Computed values

Crystal & Symmetry & System & Theory & Calculated band gap [eV] \\
\hline
Hf$_2$Te$_6$Ti & P$\bar{3}$m1, No. 164 & -2% biaxial strain in the (0001) plane & optB88-vdW & 0.0 \\
F$_6$HgSi & R$\bar{3}$, No. 148 & - & DFT (r2SCAN) & 3.7 \\
Ca2Rh2Hg & Immm & on the lattice of Ca2Rh2Zn & hybrid DFT (HSE06) & 0.0 \\
Na2HgBr3Cl & Amm2 & - & hybrid DFT (HSE06) & 2.9 \\